Computed values

AgRa2ReS4O2 (I4/mmm)
functional: OFR2
remark: doubtful: the cell and its end members may not have kept one structure
mixing enthalpy with respect to Fm-3m AgRa2ReO6 and Fm-3m AgRa2ReS6: -16.92 meV atom⁻¹